Calculated properties

Compound, Symmetry, System, Theory, Result
Rb4As2S5, Cm, -, r²SCAN+rVV10, electron mass (along b) 0.79 m_e; electron mass (at 19° from [101]) 0.86 m_e; electron mass (at 9° from [10−1]) 2.6 m_e
(VO)2(SeO3)2·5H2O, C2/c, -, r²SCAN+U+rVV10, elastic constant (C44) 18.2 GPa; elastic constant (C55) 13.9 GPa; elastic constant (C66) 14.6 GPa; elastic constant (C15) 5.4 GPa; elastic constant (C25) 0.3 GPa; elastic constant (C35) -0.3 GPa
Fr2NaMo3F12, R-3m, -, r²SCAN+U, mean Bader basin volume (Fr) 45.1 Å³; mean Bader basin volume (Na) 8.0 Å³; mean Bader basin volume (Mo) 13.0 Å³; mean Bader basin volume (F) 16.3 Å³
Gd2SiAt2, P-3m1, -, r²SCAN+rVV10, mean Bader charge (Gd) 1.62 e; mean Bader charge (Si) -1.97 e; mean Bader charge (At) -0.64 e
Rh2Au2Zn3, R-3m, -, r2SCAN meta-GGA, mean Bader charge (Rh) -0.41 e; mean Bader charge (Au) -0.39 e; mean Bader charge (Zn) 0.53 e
Ca4CdSe5, R-3m, -, r²SCAN+rVV10 shifted to the HSE06 gap, refractive index at 589 nm (across c) 2.52; refractive index at 589 nm (along c) 2.51
Ba2Zn4In3Ga, P-4m2, -, r2SCAN meta-GGA, "electrons per atom (filled shells, In 5p) 3.1; band centre from the Fermi level (filled shells, In 5p) -2.07 eV; electrons per atom (filled shells, Ga 4s) 1.5; band centre from the Fermi level (filled shells, Ga 4s) -5.67 eV; electrons per atom (filled shells, Ga 4p) 2.7; band centre from the Fermi level (filled shells, Ga 4p) -2.30 eV"
Li2Mn3GaO8, C2/m, -, r²SCAN+U, electron effective mass 1.90 m_e
Ca5Rh2Sn, I4/mcm, 119Sn Mössbauer resonance, r2SCAN meta-GGA, isomer shift against CaSnO3 or SnO2 (Sn) 1.89 mm/s; quadrupole splitting (Sn) -0.02 mm/s; field gradient Vzz (Sn) 0.26 ×10²¹ V/m²; field gradient's asymmetry (Sn) 0.00
C4H2KN3O, P21/c, -, r²SCAN+rVV10, electron mass within layers 6.0 m_e; electron density of states mass 9.4 m_e; effective density of conduction states at 300 K 7.2e+20 per cm³; distance to the next conduction band 0.00 eV; hole mass 35 m_e; hole mass within layers 26 m_e
K2PaTeO6, P4mm, -, r2SCAN meta-GGA, mean Bader charge (K) 0.85 e; mean Bader charge (Pa) 2.95 e; mean Bader charge (Te) 2.81 e; mean Bader charge (O) -1.25 e
KMg4(PO4)3, Pnnm, -, r2SCAN meta-GGA, "electrons per atom (filled shells, K 3p) 6.0; band centre from the valence band top (filled shells, K 3p) -10.91 eV; electrons per atom (filled shells, P 3p) 1.0; band centre from the valence band top (filled shells, P 3p) -4.86 eV; electrons per atom (filled shells, O 2p) 5.2; band centre from the valence band top (filled shells, O 2p) -2.58 eV"
CaReF6, R-3, -, r2SCAN meta-GGA, electron density of states mass 46 m_e; effective density of conduction states at 300 K 7.9e+21 per cm³; distance to the next conduction band of its spin 0.00 eV; hole density of states mass 36 m_e; effective density of valence states at 300 K 5.4e+21 per cm³; distance to the next valence band of its spin 0.00 eV
SrMgPd2In4, Amm2, -, r2SCAN meta-GGA, "electrons per atom (filled shells, Pd 4d) 9.4; band centre from the Fermi level (filled shells, Pd 4d) -3.26 eV; electrons per atom (filled shells, In 5s) 1.2; band centre from the Fermi level (filled shells, In 5s) -5.71 eV; electrons per atom (filled shells, In 5p) 2.4; band centre from the Fermi level (filled shells, In 5p) -2.79 eV"
C18H38Cl4CrO4Zn2, P-1, -, r²SCAN+rVV10, bulk modulus 12 GPa
Cs2GaTiS4, Fddd, -, r²SCAN+rVV10, hole mass (along a) 9.6 m_e